Computed values

According to r2SCAN, PdPtSb4 [P21/c] has an average Bader charge of Pd of -0.53 e, an average Bader charge of Pt of -0.89 e and an average Bader charge of Sb of 0.35 e.